crystal & symmetry & system & theory & result \\
\hline
CaAg4P2 & R-3m & - & r2SCAN & density of states within about 0.2 eV of the Fermi energy 0.078 states/eV per atom \\
HfPdCuGa & F$\bar{4}$3m & - & MACE-MPA-0 (machine-learned potential) & formation enthalpy -0.51 eV atom⁻¹ \\
ZnTiF$_6$ & Fm$\bar{3}$m & (001)-plane biaxial strain: -1.5% & HSE06+BSE & E$_b$^exc of the direct-exciton ground state 2.468 eV; lowest optically allowed excitonic transition energy 4.630 eV; refractive index at 589 nm including excitonic effects 1.607 \\
Y$_3$ZrTi$_2$N$_6$ & C2/m & - & r2SCAN & density of states within about 0.4 eV of the Fermi energy 0.318 states/eV per atom; maximum phonon frequency at Γ (simulation cell) 602.0 1/cm; formation energy referenced to the R$\bar{3}$m phases of YTiN$_2$ and YZrN$_2$ 14.02 meV/atom \\